DFT results

With r²SCAN+U, we obtain for Li5V7O12 in No. 1 an average net Bader charge per Li atom of 0.90 e, an average net Bader charge per V atom of 1.79 e and an average net Bader charge per O atom of -1.42 e.
Calculations on La2AsS in No. 123 with r²SCAN+rVV10 yield an average net Bader charge per La atom of 1.63 e, an average net Bader charge per As atom of -1.76 e and an average net Bader charge per S atom of -1.50 e.
With DFT-r2SCAN, we obtain for SrCa2HgF8 in Pmmm an average net Bader charge per Sr atom of 1.71 e, an average net Bader charge per Ca atom of 1.70 e, an average net Bader charge per Hg atom of 1.36 e and an average net Bader charge per F atom of -0.81 e.
With r²SCAN+rVV10, we obtain for CsKCaBr4 in No. 107 an average net Bader charge per Cs atom of 0.85 e, an average net Bader charge per K atom of 0.89 e, an average net Bader charge per Ca atom of 1.54 e and an average net Bader charge per Br atom of -0.82 e.
With DFT-r2SCAN, we obtain for La3Mg3PdAu2 in No. 189 an average net Bader charge per La atom of 1.36 e, an average net Bader charge per Mg atom of 1.23 e, an average net Bader charge per Pd atom of -3.17 e and an average net Bader charge per Au atom of -2.30 e.
With DFT-r2SCAN, we obtain for Rh8AuB5 in No. 12 an average net Bader charge per Rh atom of -0.10 e, an average net Bader charge per Au atom of -0.31 e and an average net Bader charge per B atom of 0.23 e.
Calculations on TiPd5Ge in No. 123 with DFT-r2SCAN yield an average net Bader charge per Ti atom of 1.60 e, an average net Bader charge per Pd atom of -0.41 e and an average net Bader charge per Ge atom of 0.45 e.
Calculations on InSBr in No. 156 with r²SCAN+rVV10 yield an average net Bader charge per In atom of 1.44 e, an average net Bader charge per S atom of -0.88 e and an average net Bader charge per Br atom of -0.56 e.
With DFT-r2SCAN, we obtain for MgIrSn in Pnma an average net Bader charge per Mg atom of 1.59 e, an average net Bader charge per Ir atom of -1.85 e and an average net Bader charge per Sn atom of 0.26 e.
With r²SCAN+rVV10, we obtain for Rb2Pd2NpTe4 in No. 12 an average net Bader charge per Rb atom of 0.77 e, an average net Bader charge per Pd atom of -0.20 e, an average net Bader charge per Np atom of 1.63 e and an average net Bader charge per Te atom of -0.69 e.
With r²SCAN+U, we obtain for BaNiRuO6 in No. 5 an average net Bader charge per Ba atom of 1.71 e, an average net Bader charge per Ni atom of 1.50 e, an average net Bader charge per Ru atom of 2.34 e and an average net Bader charge per O atom of -0.93 e.
With DFT-r2SCAN, we obtain for CrN in No. 87 an average net Bader charge per Cr atom of 1.45 e and an average net Bader charge per N atom of -1.45 e.